First-principles data

Calculations on K₅AuO₂Se [P4/mmm, tetragonal] with r2SCAN+rVV10 yield a shear modulus G of 13.3 GPa, a Young modulus of 34.5 GPa, a Poisson ratio of 0.30, a ρ of 3.36 g/cm3, a B of 28.1 GPa and an A^U of 1.5.